With a mean-field microkinetic model on RPBE//rev-vdW-DF2 (worse than guessing on published processes), we obtain for thermally activated ALD of ruthenium on Ru(10-15) using Ru(η6-C6H5Et)(η4-1,3-C6H8)/NH3 cycles (doses: 10 Pa for 2 s then 100 Pa for 10 s, with 5 s purges, PhEt: ethylbenzene, chd: 1,3-cyclohexadiene) (remark: this model missed its lab check; every site acts as a step edge in the model; the precursor already loosens a ligand as it lands; the model has no sink for the precursor's carbon, so any that stays limits growth; no sign that the precursor is stable) an atomic layer deposition window, upper temperature (scanned 50–400 °C) of 175 °C.

With a mean-field microkinetic model on optB88-vdW//rev-vdW-DF2 (worse than guessing on published processes), we obtain for Rh-on-Rh(111) thermal ALD (precursor: Rh(COD)(acac), reactant: H2O2) (doses: 10 Pa for 2 s then 100 Pa for 10 s, with 5 s purges, acac: acetylacetonate, cod: 1,5-cyclooctadiene) (remark: this model missed its lab check; the model has no sink for the precursor's carbon, so any that stays limits growth; no sign that the precursor is stable) an atomic layer deposition window, upper temperature (scanned 50–400 °C) of 400 °C.

Calculations on two-step Ir-on-Ir(111) thermal ALD (first Ir(MeCp)(1,3-cyclohexadiene), then NH3) (doses: 10 Pa for 2 s then 100 Pa for 10 s, with 5 s purges, chd: 1,3-cyclohexadiene) with a mean-field microkinetic model on r2SCAN+rVV10//rev-vdW-DF2 (worse than guessing on published processes) (remark: this model missed its lab check; the model has no sink for the precursor's carbon, so any that stays limits growth; no sign that the precursor is stable) yield an atomic layer deposition window, upper temperature (scanned 50–400 °C) of 400 °C.